{"compound": "Cs4Zn2SnSi", "space_group": "Amm2, #38", "method": "HSE", "highest zone-center phonon frequency of the computed cell [1/cm]": 323.0, "mixing energy relative to Cs2ZnSi and Cs2ZnSn in the Cmcm structure [meV/atom]": -2.294}
{"compound": "rubidium chloride", "space_group": "P6_3/mmc, #194", "method": "PET-OMAD-S (machine-learned potential)", "highest zone-center phonon frequency of the computed cell [1/cm]": 145.8}
{"compound": "TiIrRh2", "space_group": "P4/mmm, #123", "method": "PET-MAD-S 1.6 (machine-learned potential)", "highest zone-center phonon frequency of the computed cell [1/cm]": 255.8}
{"compound": "Cs5HBr3F", "space_group": "Cm", "method": "r²SCAN", "highest zone-center phonon frequency of the computed cell [1/cm]": 516.6, "mixing energy relative to Cs5HF4 and Cs5HBr4 in the C2/m structure [meV/atom]": 27.78}
{"compound": "SrCuAgTe2", "space_group": "I-4m2, #119", "method": "GGA-PBEsol", "highest zone-center phonon frequency of the computed cell [1/cm]": 155.7, "mixing energy relative to SrAg2Te2 and SrCu2Te2 in the I4/mmm structure [meV/atom]": 34.46}
{"compound": "LiSrCuCl5F", "space_group": "P1, #1", "method": "r²SCAN", "highest zone-center phonon frequency of the computed cell [1/cm]": 391.4, "largest atomic spin magnetic moment [μB]": 0.876, "mixing energy relative to LiSrCuF6 and LiSrCuCl6 in the P312 structure [meV/atom]": -5.159}
{"compound": "strontium plumbate", "space_group": "I4/mcm, #140", "method": "LDA", "highest zone-center phonon frequency of the computed cell [1/cm]": 633.4}
{"compound": "Cd4SeS3", "space_group": "P-43m, #215", "method": "r²SCAN", "highest zone-center phonon frequency of the computed cell [1/cm]": 277.4, "mixing energy relative to CdS and CdSe in the F-43m structure [meV/atom]": 4.439}
{"compound": "CdHg2S3", "space_group": "P1", "method": "PET-OMat-S+D3(BJ) (machine-learned potential)", "highest zone-center phonon frequency of the computed cell [1/cm]": 330.6, "mixing energy relative to HgS and CdS in the P3221 structure [meV/atom]": 9.216}
{"compound": "AuCrS2", "space_group": "R-3m", "system": "+2% biaxial strain in the (10-10) plane, other dimensions held", "method": "r²SCAN", "highest zone-center phonon frequency of the computed cell [1/cm]": 399.9, "largest atomic spin magnetic moment [μB]": 2.916, "strain energy [meV/atom]": 12.86, "mean biaxial stress (tension positive) [GPa]": 5.101}
{"compound": "TaIrRhAl", "space_group": "R3m, #160", "method": "MACE-MPA-0 (machine-learned potential)", "highest zone-center phonon frequency of the computed cell [1/cm]": 274.2}
{"compound": "Cd3Hg3Se2Te2S2", "space_group": "Cm, #8", "method": "r²SCAN", "highest zone-center phonon frequency of the computed cell [1/cm]": 271.5, "mixing energy relative to Cd3Hg3Se2Te4 and Cd3Hg3Se2S4 in the Cm structure [meV/atom]": 11.82}
{"compound": "Ca2MgAg", "space_group": "Cmmm, #65", "method": "PET-OMAD-S (machine-learned potential)", "highest zone-center phonon frequency of the computed cell [1/cm]": 196.0}
{"compound": "InGaPSb", "space_group": "P2221", "method": "MACE-MPA-0 (machine-learned potential)", "highest zone-center phonon frequency of the computed cell [1/cm]": 300.9}
{"compound": "RbLi2BiBr3Cl3", "space_group": "P1, #1", "method": "PET-OMat-S (machine-learned potential)", "highest zone-center phonon frequency of the computed cell [1/cm]": 264.1, "mixing energy relative to RbLi2BiCl6 and RbLi2BiBr6 in the R-3 structure [meV/atom]": -1.137}
{"compound": "NICl", "space_group": "P-1", "method": "r²SCAN+D3(BJ)", "highest zone-center phonon frequency of the computed cell [1/cm]": 2400}
{"compound": "HfSnO4", "space_group": "C2/c, #15", "method": "r²SCAN", "highest zone-center phonon frequency of the computed cell [1/cm]": 740.8}
{"compound": "La2VAsO8", "space_group": "I-4m2, #119", "method": "GGA-PBEsol", "highest zone-center phonon frequency of the computed cell [1/cm]": 866.4, "mixing energy relative to LaVO4 and LaAsO4 in the I41/amd structure [meV/atom]": -0.501, "Voigt–Reuss–Hill shear modulus [GPa]": 35.66, "Hill Young's modulus EH [GPa]": 97.00, "Hill-averaged Poisson ratio": 0.360, "longitudinal sound speed in the polycrystalline material [km/s]": 5.762}
{"compound": "Rb2PdCl3Br", "space_group": "Amm2, #38", "method": "LDA", "highest zone-center phonon frequency of the computed cell [1/cm]": 344.1}
{"compound": "AlGaP2O8", "space_group": "C2, #5", "method": "GGA-PBEsol", "highest zone-center phonon frequency of the computed cell [1/cm]": 1186, "mixing energy relative to GaPO4 and AlPO4 in the C2221 structure [meV/atom]": 0.470}
{"compound": "Al2SbAs", "space_group": "P-4m2, #115", "method": "GGA-PBEsol", "highest zone-center phonon frequency of the computed cell [1/cm]": 365.8, "mixing energy relative to AlAs and AlSb in the F-43m structure [meV/atom]": 32.76}
{"compound": "Pt2AlGaGe2", "space_group": "P-4m2, #115", "method": "GGA-PBEsol", "highest zone-center phonon frequency of the computed cell [1/cm]": 273.6, "mixing energy relative to PtGaGe and PtAlGe in the F-43m structure [meV/atom]": -1.108}
{"compound": "Sc2PdAuAg2", "space_group": "Amm2, #38", "method": "SevenNet-l3i5 (machine-learned potential)", "highest zone-center phonon frequency of the computed cell [1/cm]": 211.5, "mixing energy relative to ScAuAg and ScPdAg in the I4mm structure [meV/atom]": 3.254}
{"compound": "Mg3Zn2S3Se2", "space_group": "Cm, #8", "method": "HSE", "highest zone-center phonon frequency of the computed cell [1/cm]": 362.4, "mixing energy relative to Zn5S3Se2 and Mg5S3Se2 in the Cm structure [meV/atom]": 17.37}
{"compound": "ZnCdS2", "space_group": "P-4m2, #115", "method": "r²SCAN", "highest zone-center phonon frequency of the computed cell [1/cm]": 308.3, "mixing energy relative to ZnS and CdS in the F-43m structure [meV/atom]": 18.23}
{"compound": "TiAlRu2", "space_group": "C2/m, #12", "method": "PET-OMat-S (machine-learned potential)", "highest zone-center phonon frequency of the computed cell [1/cm]": 332.9}
{"compound": "LaSe2Cl2", "space_group": "C2/m, #12", "method": "r²SCAN+D3(BJ)", "highest zone-center phonon frequency of the computed cell [1/cm]": 340.6}
{"compound": "antiperovskite Sr3SnO", "space_group": "Pm-3m, #221", "method": "LDA", "highest zone-center phonon frequency of the computed cell [1/cm]": 341.5}
{"compound": "ZnMg3SeS3", "space_group": "Pmm2, #25", "method": "GGA-PBEsol", "highest zone-center phonon frequency of the computed cell [1/cm]": 350.5}
{"compound": "Ca4BiTeSBr", "space_group": "I-4m2, #119", "method": "r²SCAN+D3(BJ)", "highest zone-center phonon frequency of the computed cell [1/cm]": 225.1}
{"compound": "In2GaAlP4", "space_group": "Cm", "method": "r²SCAN", "highest zone-center phonon frequency of the computed cell [1/cm]": 423.8}
{"compound": "Mg3Ge2CN6", "space_group": "C2/m, #12", "method": "PET-OMAD-S (machine-learned potential)", "highest zone-center phonon frequency of the computed cell [1/cm]": 1979}